Computed values

Ba2 O9 Sr3 (P1)
functional: DFT (r2SCAN)
EST (hole): 1.19 eV
single-particle level of the hole polaron measured from the VBM: 2.53 eV

corderoite (Hg3S2Cl2)
functional: r2SCAN+rVV10
magnetic moment per atom: 0.00 Bohr magnetons per atom

Al1 Nb10 O40 Re1 Sr8 Tl4 (P4/m)
functional: r2SCANh
calculated Eg^SOC: 1.69 eV
calculated density: 5.96 g/cm3
decomposition energy (negative if stable): 30 meV/atom

Ag5 As6 Li1 Mn1 O24 Sr5 (P1)
functional: DFT (r2SCAN)
average volume per atom: 14.5 A^3/atom